Simulation summary

Crystal, Symmetry, Method, Result
Sr2TiSnO6, P2_1/c, HSE, calculated least direct gap 4.76 eV
ordered Ba0.5Ca0.5HgO2, R-3m, HSEsol, calculated least direct gap 4.04 eV; density 6.74 g/cm³; energy above competing phases 53 meV/atom